DFT results

| crystal | space group | system | theory | remark | result |
|---|---|---|---|---|---|
| hexagonal Zr₅Pb₃Te | P6₃/mcm, hexagonal | - | r2SCAN+SOC | - | electronic DOS in a window of about ±0.4 eV centered on the Fermi energy 0.471 states/eV per atom |
| Mn5PtNi6 | Pmmm | - | BEEF-vdW | - | electronic DOS in a window of about ±0.4 eV centered on the Fermi energy 0.873 states/eV per atom; spin polarization near the Fermi level 18.41 %; maximum atom-resolved spin moment 3.504 Bohr magnetons |
| ZrTiTe4 | P2/m | Ni substituting for Ti, 1 in 4 | r2SCAN+rVV10 | - | electronic DOS in a window of about ±0.4 eV centered on the Fermi energy 0.452 states/eV per atom |
| trigonal Pd₆Ge₂As | P31m, trigonal | Si_Ge center, substitution level 1/12 | HISS | - | electronic DOS in a window of about ±0.4 eV centered on the Fermi energy 0.185 states/eV per atom |
| Nb₂AlC MAX phase | - | Ag_Al center, substitution level 1/8 | HSE06 | - | electronic DOS in a window of about ±0.4 eV centered on the Fermi energy 0.332 states/eV per atom |
| Ga6AlSn | P4/mmm | neutral Ga vacancy (next to 4 Al and 8 Ga), 32-atom cell | SCAN+rVV10 | doubtful | electronic DOS in a window of about ±0.4 eV centered on the Fermi energy 0.449 states/eV per atom |
| Cr | Pm-3n | Ti substituting for Cr (14-fold site), 1 in 32 | HSE06 | - | electronic DOS in a window of about ±0.4 eV centered on the Fermi energy 0.450 states/eV per atom |
| Ti4Fe3Ir | P4/mmm | - | r2SCAN | doubtful | electronic DOS in a window of about ±0.4 eV centered on the Fermi energy 0.537 states/eV per atom; spin polarization near the Fermi level 19.63 %; maximum atom-resolved spin moment 1.457 Bohr magnetons |
| tetragonal Ta₃WRu₂ | P4/mmm, tetragonal | neutral Va_Ru center, simulation box of 24 atoms | r2SCAN | - | electronic DOS in a window of about ±0.4 eV centered on the Fermi energy 0.575 states/eV per atom |
| tetragonal Zr₅Te₄ | I4/m, tetragonal | - | PBEsol | - | electronic DOS in a window of about ±0.4 eV centered on the Fermi energy 0.651 states/eV per atom |
| monoclinic Y₆PSe₃S₂ | C2/m, monoclinic | - | PBEsol | - | electronic DOS in a window of about ±0.4 eV centered on the Fermi energy 0.381 states/eV per atom |
| triclinic NbW₂MoS₈ | P1, triclinic | Bi_W center (site 1 of 2), substitution level 1/6 | rVV10 | - | electronic DOS in a window of about ±0.4 eV centered on the Fermi energy 0.276 states/eV per atom |